Calculations on Sn2TiO6 in P42/mnm, #136 with r²SCAN yield a κ_L along a at room temperature (BTE, r2SCAN) of 17.60 W/(m·K), a b-axis lattice thermal conductivity at room temperature from the Boltzmann transport equation with r2SCAN of 17.60 W/(m·K), a c-axis κ_lat at room temperature from first-principles Boltzmann transport (r²SCAN) of 21.24 W/(m·K), a r2SCAN BTE mean free path Λ_50 at 50% thermal conductivity accumulation at room temperature of 62.3 nm, a directionally averaged lattice thermal conductivity κ_l at room temperature for a monoisotopic composition (Peierls–Boltzmann equation, r2SCAN) of 19.26 W/(m·K) and a Γ_4ph/Γ_total of heat-carrying phonons at room temperature (r2SCAN, BTE) of 3.6 %.
Calculations on pyrochlore Pt2Sm2O7 with r²SCAN yield a κ_L along a at room temperature (BTE, r2SCAN) of 16.30 W/(m·K), a b-axis lattice thermal conductivity at room temperature from the Boltzmann transport equation with r2SCAN of 16.30 W/(m·K), a c-axis κ_lat at room temperature from first-principles Boltzmann transport (r²SCAN) of 16.30 W/(m·K), a r2SCAN BTE mean free path Λ_50 at 50% thermal conductivity accumulation at room temperature of 204.4 nm, a directionally averaged lattice thermal conductivity κ_l at room temperature for a monoisotopic composition (Peierls–Boltzmann equation, r2SCAN) of 16.60 W/(m·K) and a Γ_4ph/Γ_total of heat-carrying phonons at room temperature (r2SCAN, BTE) of 5.7 %.
With r²SCAN, we obtain for Ga2Cd3Te6 in C2, #5 a κ_L along a at room temperature (BTE, r2SCAN) of 2.40 W/(m·K), a b-axis lattice thermal conductivity at room temperature from the Boltzmann transport equation with r2SCAN of 2.47 W/(m·K), a c-axis κ_lat at room temperature from first-principles Boltzmann transport (r²SCAN) of 2.82 W/(m·K), a r2SCAN BTE mean free path Λ_50 at 50% thermal conductivity accumulation at room temperature of 94.6 nm, a directionally averaged lattice thermal conductivity κ_l at room temperature for a monoisotopic composition (Peierls–Boltzmann equation, r2SCAN) of 2.63 W/(m·K) and a Γ_4ph/Γ_total of heat-carrying phonons at room temperature (r2SCAN, BTE) of 12.5 %.
With r²SCAN+rVV10, we obtain for InGa2Sb3 in Cc a κ_L along a at room temperature (BTE, r2SCAN) of 14.00 W/(m·K), a b-axis lattice thermal conductivity at room temperature from the Boltzmann transport equation with r2SCAN of 12.90 W/(m·K), a c-axis κ_lat at room temperature from first-principles Boltzmann transport (r²SCAN) of 13.53 W/(m·K), a r2SCAN BTE mean free path Λ_50 at 50% thermal conductivity accumulation at room temperature of 337.2 nm, a directionally averaged lattice thermal conductivity κ_l at room temperature for a monoisotopic composition (Peierls–Boltzmann equation, r2SCAN) of 13.55 W/(m·K) and a Γ_4ph/Γ_total of heat-carrying phonons at room temperature (r2SCAN, BTE) of 14.8 %.
With r²SCAN+rVV10, we obtain for AuZr3S in Cmcm, #63 (remark: without scattering by electrons; metallic, and in good metals electrons carry most of the heat; the lattice part leaves out scattering by electrons, so may be too high) a κ_L along a at room temperature (BTE, r2SCAN) of 3.13 W/(m·K), a b-axis lattice thermal conductivity at room temperature from the Boltzmann transport equation with r2SCAN of 1.99 W/(m·K), a c-axis κ_lat at room temperature from first-principles Boltzmann transport (r²SCAN) of 3.79 W/(m·K), a directionally averaged lattice thermal conductivity κ_l at room temperature for a monoisotopic composition (Peierls–Boltzmann equation, r2SCAN) of 3.12 W/(m·K) and a LTC in the direction of easiest heat flow at room temperature from the phonon Boltzmann equation at the r2SCAN level of 3.79 W/(m·K).
With r²SCAN, we obtain for sulvanite VCu3S4 in P-43m, #215 a κ_L along a at room temperature (BTE, r2SCAN) of 8.70 W/(m·K), a b-axis lattice thermal conductivity at room temperature from the Boltzmann transport equation with r2SCAN of 8.70 W/(m·K), a c-axis κ_lat at room temperature from first-principles Boltzmann transport (r²SCAN) of 8.70 W/(m·K), a r2SCAN BTE mean free path Λ_50 at 50% thermal conductivity accumulation at room temperature of 117.2 nm, a directionally averaged lattice thermal conductivity κ_l at room temperature for a monoisotopic composition (Peierls–Boltzmann equation, r2SCAN) of 8.78 W/(m·K) and a Γ_4ph/Γ_total of heat-carrying phonons at room temperature (r2SCAN, BTE) of 11.1 %.
With r²SCAN, we obtain for MoDyO4Br in P-1, #2 a κ_L along a at room temperature (BTE, r2SCAN) of 0.90 W/(m·K), a b-axis lattice thermal conductivity at room temperature from the Boltzmann transport equation with r2SCAN of 0.86 W/(m·K), a c-axis κ_lat at room temperature from first-principles Boltzmann transport (r²SCAN) of 0.90 W/(m·K), a r2SCAN BTE mean free path Λ_50 at 50% thermal conductivity accumulation at room temperature of 3.6 nm, a directionally averaged lattice thermal conductivity κ_l at room temperature for a monoisotopic composition (Peierls–Boltzmann equation, r2SCAN) of 0.94 W/(m·K) and a Γ_4ph/Γ_total of heat-carrying phonons at room temperature (r2SCAN, BTE) of 34.1 %.
With r²SCAN, we obtain for Ga2Ge2O7 in C2/c, #15 a κ_L along a at room temperature (BTE, r2SCAN) of 6.93 W/(m·K), a b-axis lattice thermal conductivity at room temperature from the Boltzmann transport equation with r2SCAN of 8.01 W/(m·K), a c-axis κ_lat at room temperature from first-principles Boltzmann transport (r²SCAN) of 8.15 W/(m·K), a r2SCAN BTE mean free path Λ_50 at 50% thermal conductivity accumulation at room temperature of 83.0 nm, a directionally averaged lattice thermal conductivity κ_l at room temperature for a monoisotopic composition (Peierls–Boltzmann equation, r2SCAN) of 7.85 W/(m·K) and a Γ_4ph/Γ_total of heat-carrying phonons at room temperature (r2SCAN, BTE) of 11.4 %.
Calculations on Be2MgTe3 in Cc, #9 with r²SCAN yield a κ_L along a at room temperature (BTE, r2SCAN) of 15.81 W/(m·K), a b-axis lattice thermal conductivity at room temperature from the Boltzmann transport equation with r2SCAN of 14.65 W/(m·K), a c-axis κ_lat at room temperature from first-principles Boltzmann transport (r²SCAN) of 15.47 W/(m·K), a r2SCAN BTE mean free path Λ_50 at 50% thermal conductivity accumulation at room temperature of 132.4 nm, a directionally averaged lattice thermal conductivity κ_l at room temperature for a monoisotopic composition (Peierls–Boltzmann equation, r2SCAN) of 17.28 W/(m·K) and a Γ_4ph/Γ_total of heat-carrying phonons at room temperature (r2SCAN, BTE) of 9.5 %.
Calculations on AlIn2AsSe3 in Cm, #8 with r²SCAN+rVV10 yield a κ_L along a at room temperature (BTE, r2SCAN) of 3.61 W/(m·K), a b-axis lattice thermal conductivity at room temperature from the Boltzmann transport equation with r2SCAN of 7.01 W/(m·K), a c-axis κ_lat at room temperature from first-principles Boltzmann transport (r²SCAN) of 3.71 W/(m·K), a r2SCAN BTE mean free path Λ_50 at 50% thermal conductivity accumulation at room temperature of 47.0 nm, a directionally averaged lattice thermal conductivity κ_l at room temperature for a monoisotopic composition (Peierls–Boltzmann equation, r2SCAN) of 4.83 W/(m·K) and a Γ_4ph/Γ_total of heat-carrying phonons at room temperature (r2SCAN, BTE) of 18.3 %.
With r²SCAN, we obtain for ZrCu2Sr2S5 in C2/m, #12 a κ_L along a at room temperature (BTE, r2SCAN) of 1.39 W/(m·K), a b-axis lattice thermal conductivity at room temperature from the Boltzmann transport equation with r2SCAN of 3.04 W/(m·K), a c-axis κ_lat at room temperature from first-principles Boltzmann transport (r²SCAN) of 1.27 W/(m·K), a r2SCAN BTE mean free path Λ_50 at 50% thermal conductivity accumulation at room temperature of 11.6 nm, a directionally averaged lattice thermal conductivity κ_l at room temperature for a monoisotopic composition (Peierls–Boltzmann equation, r2SCAN) of 1.89 W/(m·K) and a Γ_4ph/Γ_total of heat-carrying phonons at room temperature (r2SCAN, BTE) of 13.1 %.
Calculations on Ge(TeO3)2 in P21/c with r²SCAN yield a κ_L along a at room temperature (BTE, r2SCAN) of 11.19 W/(m·K), a b-axis lattice thermal conductivity at room temperature from the Boltzmann transport equation with r2SCAN of 4.55 W/(m·K), a c-axis κ_lat at room temperature from first-principles Boltzmann transport (r²SCAN) of 7.32 W/(m·K), a r2SCAN BTE mean free path Λ_50 at 50% thermal conductivity accumulation at room temperature of 59.4 nm, a directionally averaged lattice thermal conductivity κ_l at room temperature for a monoisotopic composition (Peierls–Boltzmann equation, r2SCAN) of 7.45 W/(m·K) and a Γ_4ph/Γ_total of heat-carrying phonons at room temperature (r2SCAN, BTE) of 6.3 %.